Simulation summary

formula  space group  case  theory  work function [eV]
Ca$_2$MgNi$_2$(100) slab  Immm  t$_{film}$ = 10.3 Å  WC  2.4
CaPt$_2$In(10$\bar{1}$0) slab  P6$_3$/mmc  t$_{film}$ = 11.8 Å  HSE06  3.7
TaMo3  C2/m  (100) surface, 7.9 Å film  r²SCAN  4.0
Rh$_5$Al(010) slab  Cmmm  t$_{film}$ = 11.4 Å  BEEF-vdW  5.1
Ti4BiN2S  P-6m2  (11-20) surface, 8.0 Å film  r²SCAN+SOC  3.8
SrMgPdGe$_2$(100) slab  I$\bar{4}$m2  t$_{film}$ = 4.3 Å  PBEsol  3.0
HfTaSi$_2$C$_4$(11$\bar{2}$0) slab  P3m1  t$_{film}$ = 4.9 Å  r²SCAN+SOC  3.8
TaMn  Pm-3m  (110) surface, 10.7 Å film  optB88-vdW  4.4